Computed values

bare Ir(111), ordered monolayer of the thiol C11H25NS (R-SH → RS* + ½ H2, R = 11-aminoundecyl), 5.24 molecules per nm², 1 per cell | optB88-vdW on rev-vdW-DF2 geometries (remark: not checked against measurements; noisy by about 0.05 eV) | φ (uncoated substrate): 5.77 eV